Computed values

According to r2SCAN on HSE06 geometries, Ga on Zr's site next to La on Zr's site in monoclinic ZrO2 in P21/c (charge -1, spin 1/2, about C1 symmetry, nucleus: Zr with 7 O at 2.07 to 2.22 Å, 2.18 Å from the atom with the most spin) (remark: this charge is never the stable one; the isotropic part is numerically unsure by about 3 MHz; the isotropic part lacks core polarization; in a test radical the isotropic part was over 25% off the all-electron value) has an isotropic ⁹¹Zr HFCC of 5.79 MHz.